Computed values

According to HSE06 on r2SCAN geometries, Pt on Ge's site at the 90° Shockley partial in Ge [Fd-3m] (Burgers vector 1/6⟨112⟩, line along ⟨110⟩, glide plane (111), core structure: glide set, with the single-period reconstruction, one defect per 16.1 Å of line) (remark: the same calculation in r2SCAN missed its lab check in Si; the clean core has a lower form, which was corrected for; an electronic state is unsure) has a binding energy to the dislocation (positive if they attract, Fermi level 0.04 eV above the valence band) of 1.33 eV and a binding energy to the dislocation (positive if they attract, Fermi level 0.61 eV above the valence band) of 1.41 eV.
At the ωB97M-V/SMD//B3LYP-D4 level, aqueous HF-assisted peracetic acid oxidation of the Si-Si bond of Si(SiH3)2F-SiH3, a cluster model for silicon (3 additional explicit water molecules, 1 M preassociated etchant, stepwise oxidation) (remark: this method missed its lab check) shows a Gibbs energy of the reactant complex relative to the separated reactants (25 °C) of 19.6 kJ/mol, a Gibbs energy of the intermediate relative to the separated reactants (adduct, 25 °C) of 42.7 kJ/mol, a Gibbs energy of the second transition state relative to the separated reactants (Si-O forms, Si-Si breaks, O-O breaks and 3 H transfers, 25 °C) of 83.7 kJ/mol and a Gibbs energy of the product complex relative to the separated reactants (25 °C) of -503.6 kJ/mol.
According to r2SCAN+rVV10, monoclinic (P21/c) HfO2 with La on 3.12% of the cation sites and P on 3.12% of the cation sites (stress-free, one quasi-random Hf30LaPO64 cell) (remark: not checked against measurements) has an energy relative to the polar Pca21 phase of -27.5 meV per formula unit.
At the HSE06 level, Cl on O's site next to Hf on Zr's site in monoclinic ZrO2 [P21/c] (charge 0, spin 1/2, on the O site with 3 Zr at a mean 2.09 Å, about C1 symmetry, nucleus: Zr with 7 O at 2.06 to 2.29 Å, 5.58 Å from the atom with the most spin) (remark: hardly checked against measurements for such a metal; much of the isotropic part may be the PAW potential's error; the isotropic part is numerically unsure by about 3 MHz; the orbital term is left out, and may be large; the isotropic part lacks core polarization) shows an isotropic ⁹¹Zr hyperfine coupling a of -5.51 MHz.
At the PBEsol on HSE06 geometries level, Cd_Ga–Cd_Ga in gallium nitride (GaN) (+1 charge state, S = 3/2, symmetry close to C1) shows a net spin on all the Cd atoms of 0.14 electrons, a net spin on all the Ga atoms of 0.02 electrons and a net spin on all the N atoms of 2.84 electrons.
At the DD-PBE0 on HSE06 geometries level, Al_Si–Na_i in alpha-quartz silica [P3_221] (charge +1, spin 1/2, about C1 symmetry, nucleus: Si with 4 O at 1.60 to 1.62 Å, 3.57 Å from the atom with the most spin) (remark: HSE06, which gave the structure, may spread the hole too far) shows a net spin on the atom (in its Voronoi cell) of -0.001 electrons.
According to r2SCAN+rVV10, a single Al adatom on monolayer h-BN under 3% of biaxial tension (remark: this method missed its lab check on barriers) has a hopping diffusion barrier in the easiest direction of 0.074 eV.
At the HSE06-D3(BJ)//r2SCAN+rVV10 level, the reaction Bi(CH3)3(g) → Bi(CH3)2* + CH3* (dissociative adsorption; Bi(CH3)2 goes to the In atom and CH3 to the P atom) at the two atoms of one dimer (bare In and bare P) on clean InP(001)-(2×4), heterodimer-terminated (cell area 2.77 nm²) (remark: r2SCAN+rVV10 missed its lab check on barriers) shows an activation barrier (from the adsorbed state) of 2.26 eV, a transition-state energy (relative to the separated reactants) of 1.48 eV and a reverse barrier of 3.04 eV.
According to DD-PBE0 on HSE06 geometries, Pt_Si–Zn_Si in silicon (Si) (charge -1, spin 1/2, about Cs symmetry, nucleus: Si with 3 Si at 2.33 to 2.35 Å and 1 Zn at 2.35 Å, 3.9 Å from the atom with the most spin) (remark: sensitive to the k-mesh) has a net spin on the atom (in its Voronoi cell) of 0.057 electrons.
According to r2SCAN, an O atom (bonded to 1 In and 2 Ga; 3.60 Å from the defect) at interstitial H (charge -1; as H on metal; nearest metals Ga at 1.6 Å, Ga at 1.8 Å, Ga at 2.9 Å, Ga at 3.1 Å and In at 3.2 Å) in amorphous In-Ga-O with In:Ga = 1:2 (remark: not checked against measurements; a learned potential made the glass; usually not the lowest form at this charge; includes a lasting rearrangement of the glass; without the cell's charged background, about 0.2 eV higher per unit of positive charge; with the core hole its sign may differ) has an initial-state O 1s binding-energy shift (relative to its element's mean in the defect-free film) of -0.44 eV and an initial-state O 1s binding-energy shift (relative to the same atom without the defect) of -0.21 eV.
At the PBEsol level, Ni located at the Σ7 (0001) twist grain boundary of hcp Ru (area per solute atom of 1.33 nm²) (remark: the same calculation in r2SCAN missed its lab check) shows a segregation energy from a substitutional site in bulk Ru (negative if bound) (most stable site) of -0.39 eV.
At the r2SCAN with a full core hole level, an O atom (neighbours Ga at 1.83 Å (which has 4 O), Zn at 1.94 Å (4 O), In at 2.11 Å (5 O); 3.02 Å from the defect) at an O vacancy (charge +2; the missing O was bonded to 1 In, 2 Ga and 1 Zn; nearest metals Ga at 2.1 Å, Ga at 2.3 Å, In at 2.7 Å, Ga at 3.0 Å and Zn at 3.0 Å) in non-crystalline In–Ga–Zn oxide with [In]:[Ga]:[Zn] = 2:1:1 (remark: such values missed their lab check; a learned potential made the glass; includes a lasting rearrangement of the glass) shows a shift of the onset of the O K-edge absorption (relative to the same atom without the defect) of -0.08 eV and a shift of the centroid of the O K-edge absorption (relative to the same atom without the defect) of 0.01 eV.
At the r2SCAN+rVV10//rev-vdW-DF2 level, the reaction SiH3CH3* → CH3* + SiH3* on Ni/Si-terminated NiSi(111) precovered with 5.2 CH3 per nm² (1.16 nm² cell) (remark: not checked against measurements) shows a reaction energy (each species adsorbed separately) of 0.14 eV.
According to r2SCAN, an O atom (bonded to 1 Ga and 2 Zn at 1.83 to 1.96 Å) in non-crystalline In–Ga–Zn oxide with [In]:[Ga]:[Zn] = 1:3:6 (defect-free, melt-quenched sample 7) (remark: such values missed their lab check; a learned potential made the glass) has a quadrupole coupling C_Q of ¹⁷O of 5.30 MHz and a field-gradient asymmetry η of 0.73.
According to r2SCAN+rVV10, the reaction Hf* + 4 F* + TMEDA(g) → Hf vacancy + HfF4(TMEDA)(g) (TMEDA = tetramethylethylenediamine) at a top Hf atom (originally bonded to 6 F; already out on the surface, 6.3 Å from its lattice site) on surface-fluorinated monoclinic HfO2(-111) (F coverage: 18.3 atoms/nm²) (1.31 nm² cell of a rebuilt version of the surface) (remark: not checked against measurements; the surface has many rebuilt forms, and lower ones may exist; the surface is metastable, as it has a lower form) has an overall reaction energy per atom removed of 0.43 eV.
At the ωB97M-V//ωB97X-D3(BJ) level, the reactant complex of the gas-phase protolysis Al(CH3)2Cl + CH3SH → Al(CH3S)(CH3)Cl + CH4 (singlet) (remark: not checked against measurements) shows an enthalpy at 298 K relative to the separated reactants of -68.3 kJ/mol.
At the PBE0-D3(BJ)//ωB97X-D3(BJ) level, the gas-phase ligand-exchange reaction VOCl3 + Al(C2H5)3 → VO(C2H5)Cl2 + Al(C2H5)2Cl (remark: not checked against measurements) shows a reaction enthalpy at 298 K of -70.6 kJ/mol.
At the optB88-vdW//rev-vdW-DF2 level, the transfer of one iodine atom from CH3CH2I* to the surface, leaving C2H5*, on Ir(111) initially covered with 1.9 Cp rings/nm² (supercell area of 1.61 nm²) (remark: the same calculation in rev-vdW-DF2 missed its lab check on clean surfaces' barriers; the layer has a lower arrangement that the search missed; further bonds break past the saddle) shows an activation barrier from the adsorbed reactant of 0.37 eV and a reverse activation barrier from the separately adsorbed products of 1.64 eV.
According to r2SCAN on HSE06 geometries, Al_Ti–V_O in tetragonal strontium titanate (charge +2, spin 1/2, on the O site with 4 Sr and 2 Ti at a mean 2.49 Å, about C1 symmetry, nucleus: Sr with 12 O at 2.65 to 2.91 Å, 2.79 Å from the atom with the most spin) (remark: some of the distortion may be the host's own; the isotropic part lacks core polarization) has an isotropic ⁸⁷Sr hyperfine coupling a of 4.67 MHz and an axial ⁸⁷Sr hyperfine coupling b (A∥ = a + 2b) of 0.21 MHz.
According to G0W0@ωB97X-D3(BJ)//ωB97X-D3(BJ), gaseous GeH2(OH)2 (name: dihydroxygermane) has a binding energy of occupied level 7 (counted from the highest, with levels of like energy grouped) of 17.3 eV and a binding energy of occupied level 8 (counted from the highest, with levels of like energy grouped) of 19.6 eV.
At the HSE06 ΔSCF level, an In atom (bonded to 5 O at 2.05 to 2.21 Å; 5.7 Å from the defect's centre; 3.4 Å into the amorphous InGaZnO4 from the interface) at an O vacancy with added H (charge +3; 0.6 Å into the amorphous InGaZnO4 from the interface) in a stack of amorphous SiO2 on amorphous InGaZnO4 (model 2) (remark: atoms' shifts narrowly missed their lab check; one small model of the interface; includes a wider rearrangement of the stack; atoms move off their sites; the passivant doesn't stay bonded at the defect) shows a core-level In 3d binding-energy shift (relative to the mean line inside the amorphous InGaZnO4 without the defect) of 0.81 eV.
According to HSE06, interstitial In in ZrSiO4 [I41/amd] (in the lowest form on its migration path) (remark: a rival form or path lies close; not checked against measurements) has a relaxation volume (charge +3, Fermi level at the valence band top) of 18.4 Å³ and a relaxation volume (charge +3, Fermi level at the conduction band bottom) of 31.6 Å³.
According to r2SCAN+rVV10, the band of the umbrella of CH3 bonded to Ga (mixed with the umbrella of CH3 bonded to two Zn; one mode per cell) at the reacting site after the step AlMe2* → AlMe* + Me* (earlier: AlMe3 monomer dissociates at its bond to Me) on clean a-InGaZnO4 (1.2 nm² surface cell) (remark: one small patch, and a learned potential made the glass; the product may have lower forms) has a share of the named motion in the band of 63 %.
According to PBEsol on HSE06 geometries, In_Hf–Cu_i in monoclinic hafnium oxide (charge +1, spin 1/2, about C1 symmetry, nucleus: Cu with 4 O at 1.90 to 1.93 Å, 1 In at 2.51 Å and 1 Hf at 2.58 Å, part of the defect and with the most spin) (remark: not checked against measurements) has a quadrupole coupling eQVzz/h of ⁶³Cu of 8.12 MHz.
According to HSE06 ΔSCF on r2SCAN geometries, an O atom (neighbours Ga at 1.86 Å (which has 5 O), Ga at 1.89 Å (5 O), In at 2.11 Å (5 O)) in non-crystalline In–Ga–Zn oxide with [In]:[Ga]:[Zn] = 1:4:1 (defect-free, melt-quenched sample 7) (remark: not checked against measurements; a learned potential made the glass) has a core-level O 1s binding-energy shift (relative to its element's mean in the defect-free film) of -0.28 eV.
At the DD-PBE0 level, H at an interstitial site in amorphous In-W oxide (In:W = 14:1 at. ratio) (averaged across sites) (remark: a learned potential made the glass; not checked against measurements; leaves out levels buried in the valence band, so may be too shallow; some of its traps are shallow in r2SCAN, and may ionise in a larger cell) shows a filled Kohn-Sham defect level relative to the conduction band minimum (charge -1, as a hydroxyl beside two trapped electrons) of -1.16 eV.
According to HSE06, Mg_C–V_C in carbon (C) [Fd-3m] (spin magnetic moments of 2 and 1 μB in charge states -2 and -3, respectively) (remark: an unsure charge correction) has a transition level above valence band (-2/-3) of 4.26 eV and a transition level below conduction band (-2/-3) of 1.04 eV.
According to r2SCAN+rVV10//rev-vdW-DF2, the transfer of one hydrogen atom from CH3OH* to the surface, leaving CH3O*, on Rh(111) initially covered with 1.9 Cp rings/nm² (supercell area of 1.57 nm²) (remark: not checked against measurements; the slab's lower magnetic state isn't used) has a reaction energy (each species adsorbed separately) of -0.30 eV.
According to RPBE//rev-vdW-DF2, the reaction Al(N(CH3)2)2F* → Al(N(CH3)2)F* + N(CH3)2* on Al-terminated D023-ZrAl3(110) has an activation barrier from the adsorbed reactant of 0.77 eV and an energy of the transition state relative to the gas-phase reactant of -0.93 eV.
At the TASK on r2SCAN+rVV10 geometries level, a shorted capacitor of monoclinic (P21/c) HfO2 (001) between O-ended IrO2(100) electrodes (8 cation planes thick, clamped to the polar phase's lattice, twofold axis a along the polar phase's long axis, rutile IrO2 strained to fit the film, abrupt single-domain model) (remark: not checked against measurements; the electrode is strained by up to 5.1%; an electrode reconstructed) shows an out-of-plane electric field in the film (magnitude) of 1.7 MV/cm.
According to HSE06 ΔSCF on r2SCAN+rVV10 geometries, a surface O atom (bonded to O and 2 Zn; 2.2 Å below the adsorbate-free surface's top heavy atom; one of 2 alike) beside reacted F2 (split into 2 × F (on Zn)) on wurtzite ZnO(10-10) face after fluorination to 11.9 F atoms per nm² (adsorbed at an areal density of 0.75/nm²) (remark: its lab check passed, but had no case like this; the surface is metastable, as it has a lower form; other products may be lower; less sure, as electrons probably drifted into a level that the hole pulls down) has a core-level O 1s binding energy (from the vacuum level of the adsorbate-free surface, calibrated to one measured line) of 538.85 eV and a core-level O 1s binding-energy shift (relative to the substrate's own line) of 1.61 eV.
At the r2SCAN+rVV10 level, Nb_As in alpha-arsenic triselenide (4e Wyckoff site, 3 Se neighbours, mean distance 2.43 Å) shows a distance from the Nb atom to its nearest neighbour, Se (charge -1) of 2.46 Å, a displacement of the Nb atom from the lattice site (charge -1) of 0.78 Å, a distance from the Nb atom to its nearest neighbour, Se (charge -2) of 2.38 Å and a displacement of the Nb atom from the lattice site (charge -2) of 1.32 Å.